Calculated properties

indium gallium oxide (amorphous, 1 In per 5 Ga), Ga atom (bonded to 4 O; 3.05 Å from the defect) at an O vacancy holding one H (charge +1; as H on metal; the missing O was bonded to 3 Ga; nearest metals Ga at 1.8 Å, Ga at 2.0 Å, Ga at 2.1 Å, Ga at 3.1 Å and Ga at 3.6 Å) | DFT (r2SCAN) (remark: not checked against measurements; a learned potential made the glass; without the cell's charged background, about 0.2 eV higher per unit of positive charge; with the core hole its sign may differ) | initial-state Ga 1s binding-energy shift (relative to its element's mean in the defect-free film) 0.37 eV | initial-state Ga 1s binding-energy shift (relative to the same atom without the defect) 0.02 eV